| formula | space group | case | method | remark | ΔH_sol (elemental solute reference) [eV] |
|---|---|---|---|---|---|
| Al3TiN4 (aluminum titanium nitride) | Pm-3m | dilute substitutional boron on the nitrogen site | DFT (r2SCAN) | with a chemical potential of -2.84 eV for the replaced atom | 0.44 |
| FeB-type HfSi | - | Y as a dilute alloying solute | DFT (r2SCAN) | it replaces Hf; with a chemical potential of -1.71 eV for the replaced atom | -1.20 |